Calculated properties

| Compound | Symmetry | Case | Functional | Result |
|---|---|---|---|---|
| AlIn5P4Sb2 | Cm | - | DFT (PBEsol) | V/N 27.2 Å^3/atom |
| Ga3BP4 | I-42m | Fmm2 order | DFT (r2SCAN) | crystal density 4.020 g/cm^3; average distance from each atom to its closest neighbor 2.148 Å; unit-cell parameter a 5.226 Å; c-axis length 20.81 Å |
| LaTlInYSe4 | P2/m | - | PET-MAD-S 1.6 (machine-learned potential) | lowest optical phonon frequency at Γ (imaginary shown as negative) 30.47 cm-1 |
| GeSiO4 | Fdd2 | -1.5% uniaxial strain along [001] | vdW-DF-cx | me* 0.57 mₑ |